Simulation summary

With PBE0@PBE, we obtain for Ba3SrNb2O9 (P6_3/mmc, hexagonal) ((0001)-plane biaxial strain: +3%) a calculated smallest direct gap of 5.809 eV.
With vdW-DF2, we obtain for Bi2GeO5 (Cmc2_1, orthorhombic) ((100)-plane biaxial strain: +2%) a calculated smallest direct gap of 2.464 eV. In experiments on Bi2GeO5 (orthorhombic, Cmc21), the optical gap is 3.35 eV (powder, nanostructure, from absorption edge near 370 nm, nanosheet microflowers, UV-vis diffuse reflectance).
With DD-r2SCANH, we obtain for NaZrPO5 (C2/c) a calculated smallest direct gap of 7.459 eV and a median energy of optical transitions of 13.85 eV.
Calculations on CdTeMoO6 (P-42_1m, tetragonal) with EV93 yield a calculated smallest direct gap of 3.352 eV. In experiments on it, the band gap is 3.59 eV (tetragonal).
Calculations on BeMg2SeTe2 (Imm2, orthorhombic) ((010)-plane biaxial strain: +2.4%) with PBEsol yield a calculated smallest direct gap of 1.766 eV.
Calculations on CHBr3 (P63) (at 8 GPa) with HSE06+D3 yield a calculated smallest direct gap of 4.573 eV.
With SCAN0, we obtain for Ag2CdSnTeS2Se (Cm, monoclinic) (+1.2% uniaxial strain parallel to [010]) a calculated smallest direct gap of 1.568 eV.
With DSH, we obtain for Rb3SbTe4 (I-43m, cubic) a calculated smallest direct gap of 2.021 eV.